When rhombohedral COTe (space group R3m, No. 160) (at 0.5 GPa) is calculated with optB88-vdW, the conduction-band effective mass is 0.94 m_0.

When rhombohedral C$_3$I$_3$Sb$_3$ (space group R$\bar{3}$c, No. 167) (at 3 GPa) is calculated with HSE06+D3, the conduction-band effective mass is 0.52 m_0.

We ran DFT-LDA on C26H10F2N4S2 (space group P-1) and found that its conduction-band effective mass is 1.59 m_0.

When cubic TaIrCuIn (space group F$\bar{4}$3m, No. 216) is calculated with vdW-DF-C09 (remark: doubtful: the gap is so narrow that the bands may be inverted), the conduction-band effective mass is 1.15 m_0.

We ran r²SCAN+D3(BJ) on rhombohedral CaAgTeCl (space group R$\bar{3}$m, No. 166) and found that its conduction-band effective mass is 0.30 m_0.

We ran HISS on triclinic AlGaP$_2$Te$_4$Se$_4$ (space group P1, No. 1) and found that its conduction-band effective mass is 0.57 m_0.

When monoclinic K$_2$Li$_2$HfS$_4$ (space group C2/m, No. 12) (on the lattice of K2Li2HfSe4) is calculated with HSE06 hybrid DFT (remark: doubtful), the conduction-band effective mass is 0.62 m_0.

When cubic Rb$_2$SiF$_6$ (space group Fm$\bar{3}$m, No. 225) (on the lattice of Cs2SiF6) is calculated with DFT (PBEsol), the conduction-band effective mass is 0.56 m_0.

When monoclinic K$_2$TiBr$_4$I$_2$ (space group C2/m, No. 12) (at 6 GPa) is calculated with WC (remark: doubtful), the conduction-band effective mass is 0.98 m_0.

When cubic CuGaC$_4$N$_4$ (space group P$\bar{4}$3m, No. 215) is calculated with v2-sregTM, the conduction-band effective mass is 2.32 m_0.

When monoclinic C$_2$H$_9$N$_4$Te$_4$P (space group Cc, No. 9) is calculated with PBEsol+D3, the conduction-band effective mass is 0.91 m_0.

We ran HSE06+D3 on alpha-WCl$_6$ (at 1.5 GPa) (remark: doubtful) and found that its conduction-band effective mass is 1.05 m_0.